- K3V5O14 (P31m, No. 157), substitutional Ta on the vanadium site (4-fold site), 1 in every 10 substituted: HSE calculated widest gap in the density of states around EF 3.449 eV, calculated highest occupied to lowest unoccupied eigenvalue gap 3.449 eV
- (110) ZrIrPdAl surface (F-43m, No. 216), film thickness 6.7 Å: r2SCAN+rVV10 (remark: doubtful: it includes the strain energy of another functional's geometry) γ_surf 1.8 J/m^2
- CsK3NiO4 (Cm, No. 8): PET-OMat-S (machine-learned potential) transverse acoustic velocity vT in polycrystalline form 1.596 km/s, Debye temperature derived from elastic moduli 193.1 K
- Pd8SnAs2 (P-1, No. 2), substitutional Au on the Pd site (13-fold site), 1 in every 24 substituted: rMS-RPBEl (remark: doubtful: it includes the strain energy of another functional's geometry) substitution energy 0.4 eV
- Sr2PtCd3Ga4 (P-4m2, No. 115): r²SCAN electronic density of states near the Fermi level (within about 0.4 eV) 0.398 states/eV per atom
- Sc5SbSe5 (C2/m, No. 12): TM electronic density of states near the Fermi level (within about 0.4 eV) 0.378 states/eV per atom
- Y3NiAlS7 (P6_3, No. 173), substitutional Cl on the S site (site 3 of 3), 1 in every 14 substituted: r²SCAN substitution energy -0.3 eV
- Al3NAsSb (Cm, No. 8), neutral N vacancy (site 1 of 2), 36-atom supercell, elemental reference states: r²SCAN (remark: doubtful: it includes the strain energy of another functional's geometry) energy of formation 2.6 eV